## bare TiN(100), reaction [C5H8N]* + Ru(tmm)(CO)3 → [C5H8N]Ru(tmm)(CO)2* + CO (Ru(tmm)(CO)3 = tricarbonyl(trimethylenemethane)ruthenium) at a full inhibitor layer of pentanenitrile (bound by BuCN → C5H8N* + ½ H2; 2.8 per nm²), 1.78 nm² cell, gas at 10 Pa
transition-state theory on r2SCAN+rVV10 results
remark: not checked against measurements; its electronic state is in doubt; with estimated vibrations
log10(r_net / s⁻¹) per site at 150 °C, competing reactions neglected: -14.4
log10(r_net / s⁻¹) per site at 250 °C, competing reactions neglected: -12.1
log10(r_net / s⁻¹) per site at 350 °C, competing reactions neglected: -10.5

## amorphous HfO2 film surface with an areal OH density of 6.7/nm², reaction O-H* + HfCl4 → O-HfCl3* + HCl at a full inhibitor layer of phenylphosphonic acid (bound by PhPO3H2 + OH* → PC6H5O3* + H* + H2O; 3.3 per nm²), less one molecule per cell,, 1.19 nm² cell, gas at 10 Pa
transition-state theory on rev-vdW-DF2//r2SCAN+rVV10 results
remark: not checked against measurements; from a constrained structure, not a true saddle; one patch of a glass that a learned potential made; the true top may be higher; with estimated vibrations
log10(r_net / s⁻¹) per site at 150 °C, competing reactions neglected: 0.0
log10(r_net / s⁻¹) per site at 250 °C, competing reactions neglected: 0.7
log10(r_net / s⁻¹) per site at 350 °C, competing reactions neglected: 0.4

## methylated amorphous SiO2 (a model of SiOCH), with 2.8 Si-CH3 and 1.4 OH per nm², reaction O-H* + Ni(dmap)2 → O-Ni(dmap)* + Hdmap (Ni(dmap)2 = bis(1-dimethylamino-2-propoxo)nickel), 1.45 nm² cell, gas at 10 Pa
transition-state theory on ωB97M-V//r2SCAN+rVV10 results
remark: r2SCAN+rVV10 missed its lab check on sticking probabilities; a lower path may exist; a spin crossing wasn't calculated; one patch of a glass that a learned potential made; the slab may have a lower form
log10(r_net / s⁻¹) per site at 150 °C, competing reactions neglected: 4.1
log10(r_net / s⁻¹) per site at 250 °C, competing reactions neglected: 4.1
log10(r_net / s⁻¹) per site at 350 °C, competing reactions neglected: 4.1
log10(r_net / s⁻¹) per site at 450 °C, competing reactions neglected: 4.1

## clean W(110), reaction [C6H5N]H* + SiH(NMe2)3 → [C6H5N]SiH(NMe2)2* + HNMe2 (SiH(NMe2)3 = tris(dimethylamino)silane) at a full inhibitor layer of aniline (bound by aniline → C6H6N* + ½ H2; 2.7 per nm²), 1.48 nm² cell, gas at 10 Pa
transition-state theory on rev-vdW-DF2//r2SCAN+rVV10 results
remark: not checked against measurements; with estimated vibrations
log10(r_net / s⁻¹) per site at 150 °C, competing reactions neglected: -19.9
log10(r_net / s⁻¹) per site at 250 °C, competing reactions neglected: -16.9
log10(r_net / s⁻¹) per site at 350 °C, competing reactions neglected: -14.8